Computed values

Formula	System	Method	Remark	Mean Sr–X distance (X = bonded atom) [Å]	Smallest nearest-neighbor distance around Sr [Å]	Effective number of neighbours coordinating strontium	Greatest distance of any Sr atom from its ideal site [Å]	Mean Bi–X distance (X = bonded atom) [Å]	Smallest nearest-neighbor distance around Bi [Å]
8-formula-unit perovskite SrHfO3 cell containing 1 Bi and 1 Li in place of Sr atoms	Pm-symmetry configuration, lowest in energy of those found, stress σ = 0	r2SCAN+rVV10	not checked against measurements	2.664	2.467	8.1	0.25	2.397	2.230